Within RPBE//rev-vdW-DF2, the reaction NiCp2(g) + SiCl4(g) + 3 H2(g) → NiSi(s) + 2 CpH(g) + 4 HCl(g) (remark: this method missed its lab check, putting depositions too far uphill) is found to have a free energy of reaction, ΔGr, at 200 °C and a partial pressure of 1 bar for each gas of 0.09 eV, a free energy of reaction, ΔGr, at 300 °C and a partial pressure of 1 bar for each gas of -0.10 eV and a free energy of reaction, ΔGr, at 400 °C and a partial pressure of 1 bar for each gas of -0.28 eV.